{"compound": "YSc5AlN7", "space_group": "Cm", "system": "neutral Sc vacancy (site 2 of 5), 28-atom cell", "method": "r2SCAN", "remark": "doubtful: the moment doesn't fit the electron count, so bands are partly filled on this k-mesh", "total magnetic moment per cell [μB]": 2.27, "highest spin magnetic moment among all atomic sites [μB]": 0.539}
{"compound": "tetragonal magnesium cadmium mercury telluride Mg2CdHgTe4", "space_group": "I-4", "system": "As atom occupying a Te lattice site, substituted fraction x = 1/16", "method": "r2SCAN", "remark": "doubtful", "total magnetic moment per cell [μB]": 0.301, "highest spin magnetic moment among all atomic sites [μB]": 0.071}
{"compound": "KNaLaNbO5", "space_group": "P4/nmm", "system": "Mo substituting for Nb, 1 in 4", "method": "PBEsol", "total magnetic moment per cell [μB]": 1}
{"compound": "HgSe", "space_group": "P42/mnm", "system": "Ag substituting for Hg, 1 in 16", "method": "LDA", "remark": "doubtful", "total magnetic moment per cell [μB]": 0.001, "highest spin magnetic moment among all atomic sites [μB]": 0.000}
{"compound": "BeCu2SiS4", "space_group": "I-42m", "system": "I substituting for S, 1 in 20", "method": "LDA", "total magnetic moment per cell [μB]": 0.997, "highest spin magnetic moment among all atomic sites [μB]": 0.198}
{"compound": "rhombohedral hafnium titanium vanadium nitride HfTi3VN5", "space_group": "R3m", "system": "Mn atom occupying a vanadium lattice site, substituted fraction x = 1/4", "method": "HSE06", "total magnetic moment per cell [μB]": 10.13, "highest spin magnetic moment among all atomic sites [μB]": 4.171}
{"compound": "α-Si3N4", "space_group": "P31c", "system": "Mn atom occupying a Si lattice site (site 1 of 2), substituted fraction x = 1/24", "method": "r²SCAN+rVV10", "total magnetic moment per cell [μB]": 3, "highest spin magnetic moment among all atomic sites [μB]": 2.348}
{"compound": "Na2BiSbO4", "space_group": "C2", "system": "N substituting for O (3-fold site), 1 in 16", "method": "TM", "total magnetic moment per cell [μB]": 1, "highest spin magnetic moment among all atomic sites [μB]": 0.248}
{"compound": "MgZn3Sn2O8", "space_group": "C2/m", "system": "neutral Sn vacancy, 28-atom cell", "method": "PBEsol+SOC", "total magnetic moment per cell [μB]": 4, "highest spin magnetic moment among all atomic sites [μB]": 0.638, "max. abs. orbital moment on a single atom [μB]": 0.007}
{"compound": "tetragonal indium gallium aluminum nitride InGa2Al5N8", "space_group": "P-4m2", "system": "neutral missing Ga atom, simulation box of 32 atoms", "method": "LAK", "total magnetic moment per cell [μB]": 3, "highest spin magnetic moment among all atomic sites [μB]": 0.550}
{"compound": "ZrSHBr", "system": "neutral S antisite on the Br site in a sheet, simulation box of 48 atoms", "method": "PBEsol", "total magnetic moment per cell [μB]": 0.992, "highest spin magnetic moment among all atomic sites [μB]": 0.057}
{"compound": "monoclinic Sn2GeSiO8", "space_group": "C2", "system": "Sb atom occupying a Sn lattice site, substituted fraction x = 1/4", "method": "PBEsol", "total magnetic moment per cell [μB]": 1, "highest spin magnetic moment among all atomic sites [μB]": 0.192}